DFT results

In the lab, V2CGe (MAX phase, P63/mmc) shows a bulk modulus of 165 GPa. SevenNet-0 (machine-learned potential) gives rhombohedral V2CGe [R3m, no. 160] a bulk modulus of 185 GPa. PET-OMAD-S (machine-learned potential) predicts that Ta2Ru [I4/mmm] has a bulk modulus of 230 GPa. PET-OMAD-S (machine-learned potential) gives orthorhombic SrAgZn [Imm2, no. 44] a bulk modulus of 42 GPa. PBEsol gives Sr2TlInBr2Cl4 [P1] a bulk modulus of 18 GPa.